{"compound": "CoNiCu₃Al₅(110) surface", "space_group": "P4mm", "system": "8.2 Å film", "method": "DFT-LDA", "remark": "doubtful: it includes the strain energy of another functional's geometry", "surface energy [J/m²]": 1.64}
{"compound": "Nb4ZnSnC2", "space_group": "P-6m2", "system": "(11-20) surface, 6.3 Å film", "method": "PET-MAD-S 1.6 (machine-learned potential)", "surface energy [J/m²]": 2.26}
{"compound": "SrV₃O₈(110) surface", "space_group": "C2/m", "system": "14.0 Å film", "method": "SOGGA", "remark": "doubtful: it includes the strain energy of another functional's geometry", "surface energy [J/m²]": 1.01}
{"compound": "Mg₄Au₃As(10-10) surface", "space_group": "R-3m", "system": "4.0 Å film", "method": "hybrid DFT (HSE06)", "remark": "doubtful: it includes the strain energy of another functional's geometry", "surface energy [J/m²]": 0.78}
{"compound": "RhZn₂Ga(0001) surface", "space_group": "P6₃/mmc", "system": "7.9 Å film", "method": "DFT-LDA", "remark": "doubtful: it includes the strain energy of another functional's geometry", "surface energy [J/m²]": 1.25}
{"compound": "CaY₂Cu(110) surface", "space_group": "P4/mmm", "system": "4.9 Å film", "method": "PET-OMAD-S (machine-learned potential)", "surface energy [J/m²]": 0.72}
{"compound": "TiIrAu(100) surface", "space_group": "C2/m", "system": "4.4 Å film", "method": "DFT (PBEsol)", "surface energy [J/m²]": 1.97}
{"compound": "beta-thorium disilicide(11-20) surface", "system": "12.3 Å film", "method": "DFT (PBEsol)", "surface energy [J/m²]": 1.16}
{"compound": "CaMnNiP₂(100) surface", "space_group": "I-4m2", "system": "5.7 Å film", "method": "DFT-LDA", "surface energy [J/m²]": 1.88}
{"compound": "RbNa2SbO4", "space_group": "I-42m", "system": "(100) surface, 14.9 Å film", "method": "hybrid DFT (HSE06)", "surface energy [J/m²]": 0.49}
{"compound": "Ta₄GaGeC₂(11-20) surface", "space_group": "P-6m2", "system": "6.3 Å film", "method": "hybrid DFT (HSE06)", "remark": "doubtful: it includes the strain energy of another functional's geometry", "surface energy [J/m²]": 2.62}
{"compound": "Co₃Si(110) surface", "space_group": "Cmcm", "system": "14.2 Å film", "method": "CHGNet 0.3.0 (machine-learned potential)", "surface energy [J/m²]": 1.35}
{"compound": "AgCu₄(001) surface", "space_group": "C2/m", "system": "8.2 Å film", "method": "DFT (r2SCAN)", "surface energy [J/m²]": 1.75}
{"compound": "MoGeSi", "space_group": "P4/nmm", "system": "(100) surface, 3.4 Å film", "method": "DFT (r2SCAN)", "surface energy [J/m²]": 1.99}
{"compound": "Ir₂In₃(0001) surface", "space_group": "P-3m1", "system": "11.0 Å film", "method": "r2SCAN+SOC", "surface energy [J/m²]": 1.12}
{"compound": "ZrRh2", "space_group": "Pnma", "system": "(100) surface, 11.1 Å film", "method": "HSEsol", "remark": "doubtful: it includes the strain energy of another functional's geometry", "surface energy [J/m²]": 2.39}
{"compound": "YNi₂In(11-20) surface", "space_group": "R-3m", "system": "8.8 Å film", "method": "MACE-MPA-0 (machine-learned potential)", "surface energy [J/m²]": 1.19}
{"compound": "InGeTe₂(11-20) surface", "space_group": "R-3m", "system": "8.5 Å film", "method": "DFT-LDA", "remark": "doubtful: it includes the strain energy of another functional's geometry", "surface energy [J/m²]": 0.42}
{"compound": "MgCoGa₂(010) surface", "space_group": "P2₁/c", "system": "3.6 Å film", "method": "HISS", "remark": "doubtful: it includes the strain energy of another functional's geometry", "surface energy [J/m²]": 1.29}
{"compound": "Ir₂Rh(10-11) surface", "space_group": "P-3m1", "system": "11.0 Å film", "method": "DFT (r2SCAN)", "surface energy [J/m²]": 3.02}
{"compound": "YScInAl(110) surface", "space_group": "F-43m", "system": "10.0 Å film", "method": "hybrid DFT (HSE06)", "remark": "doubtful: it includes the strain energy of another functional's geometry", "surface energy [J/m²]": 1.03}
{"compound": "RuNi₂Ga₃(101) surface", "space_group": "P4/mmm", "system": "8.4 Å film", "method": "BEEF-vdW", "remark": "doubtful: it includes the strain energy of another functional's geometry", "surface energy [J/m²]": 1.76}
{"compound": "Mg₆SSe₅(010) surface", "space_group": "C2/m", "system": "5.7 Å film", "method": "hybrid DFT (HSE06)", "surface energy [J/m²]": 0.87}
{"compound": "Y2Fe3Si", "space_group": "P63/mmc", "system": "(10-10) surface, 4.4 Å film", "method": "PET-OMat-S (machine-learned potential)", "surface energy [J/m²]": 1.17}
{"compound": "Pt₂Ni(001) surface", "space_group": "I4/mmm", "system": "5.5 Å film", "method": "rVV10", "surface energy [J/m²]": 1.89}
{"compound": "Ti2Co2Pd", "space_group": "P4/mbm", "system": "(101) surface, 7.9 Å film", "method": "MACE-MPA-0 (machine-learned potential)", "surface energy [J/m²]": 2.16}
{"compound": "PtAgCu₂(100) surface", "space_group": "I4/mmm", "system": "6.0 Å film", "method": "DFT (PBEsol)", "surface energy [J/m²]": 1.70}
{"compound": "NaIn₂I₃(001) surface", "space_group": "Immm", "system": "7.2 Å film", "method": "PET-OMat-S (machine-learned potential)", "surface energy [J/m²]": 0.11}
{"compound": "TiPtAu", "space_group": "P4/nmm", "system": "(110) surface, 9.5 Å film", "method": "DFT (PBEsol)", "surface energy [J/m²]": 1.63}
{"compound": "Sc₃RhAu₂(101) surface", "space_group": "P4/mmm", "system": "9.4 Å film", "method": "hybrid DFT (HSE06)", "remark": "doubtful: it includes the strain energy of another functional's geometry", "surface energy [J/m²]": 1.58}
{"compound": "Mg₂Hf₂Pt₃(10-11) surface", "space_group": "R-3m", "system": "7.8 Å film", "method": "hybrid DFT (HSE06)", "remark": "doubtful: it includes the strain energy of another functional's geometry", "surface energy [J/m²]": 1.82}
{"compound": "La₃RuIn(10-10) surface", "space_group": "P6₃/mmc", "system": "13.0 Å film", "method": "PET-OMat-S (machine-learned potential)", "surface energy [J/m²]": 0.42}